First-principles data

Calculations on N4NbTa2V (space group Amm2) with DFT-PBE yield a mixing energy relative to TaNbN2 and TaVN2 in the Amm2 structure of 12.21 meV/atom.